First-principles data

With DFT (PBE), we obtain for potassium bismuth disulfide (KBiS2) (space group R-3m) an electron effective mass m* of 0.25 m_0.